DFT results

According to vdW-DF2, BaCoCuP2 [I-4m2] has an electronic density of states near the Fermi level (within about 0.2 eV) of 0.872 states/eV per atom.
At the SOGGA level, TiNi5 [Cmmm] (-3% uniaxial strain along [001]) shows an electronic density of states near the Fermi level (within about 0.2 eV) of 1.029 states/eV per atom, a strain energy E_s of 5.052 meV/atom and a uniaxial stress σ (positive in tension) of -4.750 GPa.
At the rSCAN level, CoN [F-43m] (-4.5% uniaxial strain along [110], other dimensions held) shows an electronic density of states near the Fermi level (within about 0.2 eV) of 0.653 states/eV per atom and an average v_F of 5.330 10⁵ m/s.
According to MS0, AuAgSn [P4/nmm] has an electronic density of states near the Fermi level (within about 0.2 eV) of 0.324 states/eV per atom.
At the r2SCAN level, WNi3Cu2 [P4/mmm] shows an electronic density of states near the Fermi level (within about 0.2 eV) of 0.758 states/eV per atom, a direction-averaged ω_p of 4.919 eV, an ω_p (basal plane) of 5.046 eV, an unscreened plasma frequency along c of 4.655 eV, a product of resistivity and electron mean free path, averaged over directions of 8.836 10⁻¹⁶ Ω m² and an ab-plane ρ × λ of 8.579 10⁻¹⁶ Ω m².
According to r2SCAN+SOC, VMoIrAu [Pmmm] (in the unit cell of VMoIrRh) has an electronic density of states near the Fermi level (within about 0.2 eV) of 0.650 states/eV per atom and an average v_F of 3.849 10⁵ m/s.
According to PBEsol, AgZr3 [I4/mmm] (in the unit cell of MgZr3) has an electronic density of states near the Fermi level (within about 0.2 eV) of 1.214 states/eV per atom, an average v_F of 2.605 10⁵ m/s, a direction-averaged ω_p of 3.547 eV, an ω_p (basal plane) of 3.544 eV, an unscreened plasma frequency along c of 3.554 eV and a product of resistivity and electron mean free path, averaged over directions of 12.61 10⁻¹⁶ Ω m².
At the r2SCAN level, TiV2 [Fd-3m] shows an electronic density of states near the Fermi level (within about 0.2 eV) of 2.699 states/eV per atom.